- Y3SnTe2 (C2/c, No. 15), tellurium-site selenium (site 2 of 2), 1 out of 12: PET-OMat-S (machine-learned potential) energy of substitution -0.66 eV
- Ag2HgGeSe2Te2 (C2, No. 5), mercury-site cadmium, 1 out of 4: PBEsol (remark: doubtful: it includes the strain energy of another functional's geometry) energy of substitution -0.52 eV
- W2TiSi2C5 (P3m1, No. 156), silicon-site antimony (site 2 of 2), 1 out of 8: MACE-MPA-0 (machine-learned potential) energy of substitution 2.76 eV
- IrNiSi4 (R-3m, No. 166), silicon-site zinc (4-fold site), 1 out of 16: PET-OMat-S (machine-learned potential) energy of substitution 0.37 eV
- ScMn6Ge6 (P6/mmm, No. 191), germanium-site antimony (site 3 of 3), 1 out of 18: PBEsol energy of substitution 0.22 eV
- Sc7Cl12 (R-3, No. 148), scandium-site yttrium (6-fold site), 1 out of 14: r2SCAN+SOC energy of substitution -0.24 eV
- AgSn5Sb4 (Fmmm), Al substituting for Sn (next to 1 Ag and 5 Sb), 1 in 15: BEEF-vdW (remark: doubtful: it includes the strain energy of another functional's geometry) energy of substitution 0.25 eV
- YHOS (P21/m, No. 11), yttrium-site magnesium, 1 out of 8: r²SCAN energy of substitution 4.63 eV